reaction Al(N(CH3)2)2(iPr-amd)* → Al(N(CH3)2)2* + iPr-amd* on Al/Cu-terminated η2-CuAl(001) (axes b < c < a), iPr-amd: N,N'-diisopropylacetamidinate | harmonic transition-state theory on optB88-vdW//rev-vdW-DF2 (remark: the same calculation in rev-vdW-DF2 missed its lab check on barriers; DFT didn't follow the whole path) | lg(k_fwd/s⁻¹) at 200 °C: -1.2 | lg(k_fwd/s⁻¹) at 300 °C: 1.1 | lg(k_fwd/s⁻¹) at 400 °C: 2.6 | 300 °C reverse rate constant per site at unit coverages, log10(k/s⁻¹): -5.4 | log10 of the probability of reaction per surface impingement from the gas at 300 °C: 0.0
*CH₃C(CH)O → *CH₂C(CH)O + *H on the Al/Ru-terminated RuAl(110) facet | harmonic transition-state theory on optB88-vdW//rev-vdW-DF2 (remark: the same calculation in rev-vdW-DF2 missed its lab check on barriers) | lg(k_fwd/s⁻¹) at 200 °C: 6.1 | lg(k_fwd/s⁻¹) at 300 °C: 7.2 | lg(k_fwd/s⁻¹) at 400 °C: 8.1 | 300 °C reverse rate constant per site at unit coverages, log10(k/s⁻¹): 6.7